First-principles data

At the r²SCAN level, Mo and Zn on each other's sites in ZnMoO4 (space group P-1) (charge: 0) shows a total energy change on exchanging the positions of two nearby atoms of 3.72 eV.
According to r²SCAN, the (010) face of alumotantite (AlTaO₄) (outermost layer 2 O, subsurface Al, from the bulk band edges) has a VBM depth below vacuum of 7.14 eV.
According to r²SCAN+rVV10 with HSE06 band edges, S on W's site in WMoS4 (space group Amm2) (in the growth that favours it most) has a formation energy at the VBM for charge state +1 of 3.54 eV, a formation energy at the VBM for charge state 0 of 3.43 eV, a formation energy at the VBM for charge state -1 of 4.14 eV, a formation energy at the VBM for charge state -2 of 5.44 eV and a formation energy at the VBM for charge state -3 of 7.48 eV.
At the r²SCAN level, the (110) face of Mg₂Rh₃Zn (space group Cmmm) (outermost layer a half-occupied layer of Rh, subsurface Mg, Rh and Zn) shows a surface formation energy of 1.89 J/m^2.